Ge1 Mg1 Sr1 (space group Pnma, #62), temp. 300 K | r²SCAN | median free path of the heat carriers 24 nm | median group speed of heat-conducting phonon modes 2.6 km s⁻¹ | median heat-carrier lifetime 9.3 ps
Ag2SiO3 (space group P212121), at 300 K | r²SCAN | median free path of the heat carriers 6.4 nm | median group speed of heat-conducting phonon modes 1.6 km s⁻¹ | median heat-carrier lifetime 5.1 ps
As4 Mg2 Si1 Sn1 (space group I-4, #82), temp. 300 K | r²SCAN+rVV10 | median free path of the heat carriers 220 nm | median group speed of heat-conducting phonon modes 2.4 km s⁻¹ | median heat-carrier lifetime 78 ps
double perovskite Ca2CrTaO6, temp. 300 K | r²SCAN+U | median free path of the heat carriers 51 nm | median group speed of heat-conducting phonon modes 3.6 km s⁻¹ | median heat-carrier lifetime 11 ps
Al1 Ca2 Ge1 P1 (space group P21/m, #11), temp. 300 K | r²SCAN | median free path of the heat carriers 17 nm | median group speed of heat-conducting phonon modes 2.9 km s⁻¹ | median heat-carrier lifetime 5.3 ps
RbLiLa2Se4 (space group Cmcm), at 600 K | r²SCAN+rVV10 | median free path of the heat carriers 11 nm | median group speed of heat-conducting phonon modes 1.7 km s⁻¹ | median heat-carrier lifetime 5.3 ps
Ca6 N1 P3 (space group R-3, #148), temp. 300 K | r²SCAN+rVV10 | median free path of the heat carriers 48 nm | median group speed of heat-conducting phonon modes 2.9 km s⁻¹ | median heat-carrier lifetime 16 ps
Al1 Gd1 O3 (space group R-3c, #167), temp. 600 K | r²SCAN | median free path of the heat carriers 1.3 nm | median group speed of heat-conducting phonon modes 3.3 km s⁻¹ | median heat-carrier lifetime 0.41 ps
Cs1 Mg1 Sb1 (space group P4/nmm, #129), temp. 300 K | r²SCAN+rVV10 | median free path of the heat carriers 25 nm | median group speed of heat-conducting phonon modes 1.7 km s⁻¹ | median heat-carrier lifetime 14 ps
Al1 Cu1 La2 S5 (space group Cmc21, #36), temp. 600 K | r²SCAN | median free path of the heat carriers 6.9 nm | median group speed of heat-conducting phonon modes 2.3 km s⁻¹ | median heat-carrier lifetime 2.6 ps
Al9 Co2 (space group P21/c, #14), temp. 300 K | r²SCAN | median free path of the heat carriers 40 nm | median group speed of heat-conducting phonon modes 4.2 km s⁻¹ | median heat-carrier lifetime 7.5 ps
Ag1 F6 Pt1 (space group P-1, #2), temp. 300 K | r²SCAN | median free path of the heat carriers 7.4 nm | median group speed of heat-conducting phonon modes 1.9 km s⁻¹ | median heat-carrier lifetime 3.7 ps
Ge1 Rb2 Se4 Zn1 (space group I-42m, #121), temp. 600 K | r²SCAN+rVV10 | median free path of the heat carriers 5.7 nm | median group speed of heat-conducting phonon modes 1.7 km s⁻¹ | median heat-carrier lifetime 3.4 ps
Ga1 In1 S4 Zn1 (space group I-4, #82), temp. 300 K | r²SCAN | median free path of the heat carriers 140 nm | median group speed of heat-conducting phonon modes 2.5 km s⁻¹ | median heat-carrier lifetime 56 ps
beta-GaO(OH) (space group Pmn21, #31), temp. 300 K | r²SCAN | median free path of the heat carriers 32 nm | median group speed of heat-conducting phonon modes 3.8 km s⁻¹ | median heat-carrier lifetime 7.2 ps
CuIn3Sb2Te2 (space group P-4m2), at 300 K | r²SCAN+rVV10 | median free path of the heat carriers 110 nm | median group speed of heat-conducting phonon modes 1.8 km s⁻¹ | median heat-carrier lifetime 64 ps
Sc3AsTe3 (space group P21/m), at 600 K | r²SCAN+rVV10 | median free path of the heat carriers 20 nm | median group speed of heat-conducting phonon modes 1.8 km s⁻¹ | median heat-carrier lifetime 11 ps
Ca3Mg2Fe(CO3)6 (space group P-1), at 300 K | r²SCAN+U | median free path of the heat carriers 19 nm | median group speed of heat-conducting phonon modes 3.4 km s⁻¹ | median heat-carrier lifetime 4.6 ps
BaSr3Ge2 (space group Pmc21), at 300 K | r²SCAN | median free path of the heat carriers 10 nm | median group speed of heat-conducting phonon modes 1.6 km s⁻¹ | median heat-carrier lifetime 6.1 ps
BiMnSbO6 (space group P-31c), at 600 K | r²SCAN+U | median free path of the heat carriers 7.0 nm | median group speed of heat-conducting phonon modes 2.3 km s⁻¹ | median heat-carrier lifetime 3.8 ps
C2 Ca1 O6 Pd1 (space group R-3, #148), temp. 300 K | r²SCAN | median free path of the heat carriers 31 nm | median group speed of heat-conducting phonon modes 3.2 km s⁻¹ | median heat-carrier lifetime 8.2 ps
F2 Na1 Nb1 O2 (space group P21/c, #14), temp. 300 K | r²SCAN | median free path of the heat carriers 7.1 nm | median group speed of heat-conducting phonon modes 2.3 km s⁻¹ | median heat-carrier lifetime 3.1 ps
Cl8 Co1 Mg3 (space group R-3m, #166), temp. 600 K | r²SCAN+U+rVV10 | median free path of the heat carriers 11 nm | median group speed of heat-conducting phonon modes 2.8 km s⁻¹ | median heat-carrier lifetime 3.3 ps
CaSnO3 (space group R-3), at 600 K | r²SCAN | median free path of the heat carriers 31 nm | median group speed of heat-conducting phonon modes 3.3 km s⁻¹ | median heat-carrier lifetime 8.2 ps